ωB97X-D3(BJ) gives the gas-phase protolysis Nb(NH2)3Cl2 + NH3 → Nb(NH2)4Cl + HCl a Nb-N distance (new bond in the first product) of 1.98 Å, a Nb-N Mayer bond order (new bond in the first product) of 1.13, a Hirshfeld charge on the Nb in the first product of 0.87 e, a H-Cl distance (new bond in the second product) of 1.28 Å and a H-Cl Mayer bond order (new bond in the second product) of 0.99.